Crystal	Symmetry	Case	Method	Density of states within about 0.4 eV of the Fermi level [states/eV per atom]
CoNiZn2	No. 225	Pd-on-Ni substitution, 1/8 substitution	GAM	0.913
Pd5S2	No. 2	neutral Pd-site vacancy (3-fold site), calculated in a cell of 28 atoms	r2SCAN+SOC	0.572
Ti2ZnAl3	P2/m	-	r2SCAN+D3(BJ)-ATM	0.461
NiCo2S4	I41/amd	-	HSE	0.384